Computed values

formula; case; theory; remark; mean bond length in cation plane 7 from the P+ surface [Å]; mean bond length in cation plane 8 from the P+ surface [Å]
unsupported 8-cation-layer (001) slab cleaved from ferroelectric o-Hf₀.₅Zr₀.₅O₂ (Pca21); c-axis polarization, plane-by-plane Hf/Zr alternation, 1 extra F⁻ on the + surface and as many F in place of O on the − surface per 26 Å² cell; r²SCAN+rVV10; not checked against measurements; 2.141; 2.095